Q: What does vdW-DF3-opt2 give for the calcium bismuth telluride CaBi₂Te₄ (R-3m)?
A: The crystallographic density Dx is 6.75 g/cm³ and the energy above the convex hull of competing phases is 24 meV per atom.

Task: estimate the r²SCAN result for the sodium tantalum oxide NaTa₃O₈ (P2₁/c).
Answer: crystallographic density Dx 7.94 g/cm³, energy above the convex hull of competing phases 0 meV per atom and E_coh per atom 6.99 eV per atom

Q: What does r²SCAN give for intermetallic Zr₆ZnBi₂ (P-62m)?
A: The crystallographic density Dx is 8.36 g/cm³, the energy above the convex hull of competing phases is -44 meV per atom, the E_coh per atom is 4.87 eV per atom and the electronic density of states at the Fermi level N(EF) is 0.47 per eV per atom.

Q: What does r²SCAN give for the bismuth copper telluride BiCuTe₂ (Pnma)?
A: The crystallographic density Dx is 7.20 g/cm³, the energy above the convex hull of competing phases is 42 meV per atom and the E_coh per atom is 2.83 eV per atom.

Q: What does r²SCAN give for the yttrium hafnium nitride Y₂Hf₂N₃ (C2/m)?
A: The crystallographic density Dx is 9.03 g/cm³, the energy above the convex hull of competing phases is 45 meV per atom, the E_coh per atom is 6.72 eV per atom and the electronic density of states at the Fermi level N(EF) is 0.29 per eV per atom.

Q: What does r²SCAN give for the nickel cobalt oxide NiCo₃O₆ (P2/m)?
A: The crystallographic density Dx is 6.11 g/cm³, the energy above the convex hull of competing phases is 120 meV per atom, the E_coh per atom is 4.73 eV per atom and the electronic density of states at the Fermi level N(EF) is 0.57 per eV per atom.

Task: estimate the r2SCAN+rVV10 result for ThTa2O7 (Imma).
Answer: crystallographic density Dx 8.14 g/cm³, energy above the convex hull of competing phases 111 meV per atom and E_coh per atom 7.67 eV per atom

Q: What does rev-vdW-DF2 give for the niobium telluride NbTe₅ (Cmcm)?
A: The crystallographic density Dx is 6.51 g/cm³, the energy above the convex hull of competing phases is 65 meV per atom and the electronic density of states at the Fermi level N(EF) is 0.53 per eV per atom.

Task: estimate the r²SCAN result for Mg2GeSiN4 (I-42m).
Answer: crystallographic density Dx 3.86 g/cm³, energy above the convex hull of competing phases 122 meV per atom and E_coh per atom 4.82 eV per atom

Q: What does r²SCAN give for Y₄N₃S (R-3m)?
A: The crystallographic density Dx is 5.52 g/cm³, the energy above the convex hull of competing phases is 1 meV per atom, the E_coh per atom is 6.26 eV per atom and the electronic density of states at the Fermi level N(EF) is 0.17 per eV per atom.

When GdVO3 (Pnma) is measured, the density is 7.41 g/cm³ (perovskite, from unit-cell volume).
Q: What does r²SCAN give for the gadolinium vanadium oxide GdVO₃ (Pnma)?
A: The crystallographic density Dx is 7.46 g/cm³ and the E_coh per atom is 6.70 eV per atom.

Task: estimate the r²SCAN result for ordered Mg₁.₅Zn₀.₅Au (P-3m1).
Answer: crystallographic density Dx 8.45 g/cm³, energy above the convex hull of competing phases 20 meV per atom, E_coh per atom 2.70 eV per atom and electronic density of states at the Fermi level N(EF) 0.26 per eV per atom

Task: estimate the r2SCAN+U result for the magnesium niobium oxide Mg₃Nb₆O₁₁ (P-3m1).
Answer: crystallographic density Dx 5.66 g/cm³ and energy above the convex hull of competing phases -18 meV per atom

Task: estimate the r2SCAN+rVV10 result for Hf4AlSi (I422).
Answer: crystallographic density Dx 11.09 g/cm³, energy above the convex hull of competing phases 12 meV per atom, E_coh per atom 6.45 eV per atom and electronic density of states at the Fermi level N(EF) 0.62 per eV per atom

Q: What does r2SCAN+rVV10 give for Sb4O5I2 (P21/c)?
A: The crystallographic density Dx is 5.52 g/cm³, the energy above the convex hull of competing phases is 6 meV per atom and the E_coh per atom is 3.77 eV per atom.

Q: What does r2SCAN+rVV10 give for intermetallic SrPd₂Bi₂ (P2₁/m)?
A: The crystallographic density Dx is 9.50 g/cm³, the energy above the convex hull of competing phases is -15 meV per atom, the E_coh per atom is 3.82 eV per atom and the electronic density of states at the Fermi level N(EF) is 0.41 per eV per atom.

Task: estimate the r²SCAN result for Sc2Co2Al (Immm).
Answer: crystallographic density Dx 4.93 g/cm³, energy above the convex hull of competing phases 38 meV per atom, E_coh per atom 4.58 eV per atom and electronic density of states at the Fermi level N(EF) 0.57 per eV per atom

Task: estimate the r²SCAN result for intermetallic Y₃AuAl₃ (Cmcm).
Answer: crystallographic density Dx 5.59 g/cm³, energy above the convex hull of competing phases 67 meV per atom, E_coh per atom 4.39 eV per atom and electronic density of states at the Fermi level N(EF) 0.68 per eV per atom

Task: estimate the r²SCAN result for the scandium osmium boride ScOsB₂ (Pnma).
Answer: crystallographic density Dx 9.47 g/cm³, energy above the convex hull of competing phases -22 meV per atom, E_coh per atom 6.87 eV per atom and electronic density of states at the Fermi level N(EF) 0.32 per eV per atom

Q: What does r2SCAN+U give for chromium tantalate (CrTaO₄) (I4₁md)?
A: The crystallographic density Dx is 7.54 g/cm³ and the energy above the convex hull of competing phases is -21 meV per atom.

Q: What does r2SCAN+rVV10 give for the lead titanium sulfide PbTiS₂ (R-3m)?
A: The crystallographic density Dx is 6.05 g/cm³, the energy above the convex hull of competing phases is 9 meV per atom, the E_coh per atom is 4.75 eV per atom and the electronic density of states at the Fermi level N(EF) is 0.57 per eV per atom.

Q: What does r2SCAN+U give for the chromium titanium tantalum oxide CrTiTaO₆ (P4₂nm)?
A: The crystallographic density Dx is 6.48 g/cm³ and the energy above the convex hull of competing phases is -1 meV per atom.

Q: What does r2SCAN+rVV10 give for the magnesium mercury tin arsenide MgHgSn₂As₄ (I-4)?
A: The crystallographic density Dx is 5.71 g/cm³, the energy above the convex hull of competing phases is 13 meV per atom and the E_coh per atom is 2.93 eV per atom.

Measurements on ReTe2 (orthorhombic, Pbca) find a density of 9.712 g/cm³ (X-ray density).
Q: What does r2SCAN+rVV10 give for rhenium ditelluride (ReTe₂) (P-1)?
A: The crystallographic density Dx is 9.36 g/cm³, the energy above the convex hull of competing phases is 64 meV per atom and the E_coh per atom is 4.35 eV per atom.